First-principles data

* SrPbLa8Si6O26 (space group P3), gap: HSE06, wavelength: 589, thickness: 500: r2SCAN with independent particles and HSE06's gap, at long wavelengths long-wavelength refractive index (IPA) 1.86, IPA birefringence Δn(0) in the static limit 0.010
* BaLa₁₇Sc₆O₃₆ (space group P1, No. 1): r²SCAN calculated Eg 0.00 eV